MACE-MPA-0+D3(BJ) (machine-learned potential) gives AlGaP₂Se₈ in C2 a Voigt–Reuss–Hill shear modulus of 13.27 GPa, a Young's modulus E in the Hill approximation of 34.31 GPa, a polycrystalline Poisson's ratio ν (Hill average) of 0.293, a longitudinal sound speed in the polycrystalline material of 3.244 km s⁻¹, a polycrystalline transverse sound velocity of 1.755 km s⁻¹ and a Debye temperature from elastic wave velocities of 198.4 K.
PBEsol predicts that In₃PAs₂ in P3m1 (remark: doubtful) has a Voigt–Reuss–Hill shear modulus of 26.15 GPa, a Young's modulus E in the Hill approximation of 68.34 GPa, a stiffness matrix element C11 of 98.01 GPa, a stiffness matrix element C12 of 44.87 GPa, a stiffness matrix element C13 of 33.51 GPa and a stiffness matrix element C33 of 110.7 GPa.